{"formula": "Zn4Te3Se", "sg": "P-43m", "xc": "optB88-vdW", "harmonic average of the effective mass of holes over crystal directions [m0]": 0.183}
{"formula": "hexagonal GaInSeTe", "sg": "P6_3mc", "xc": "r2SCAN+D3(BJ)", "harmonic average of the effective mass of holes over crystal directions [m0]": 0.243}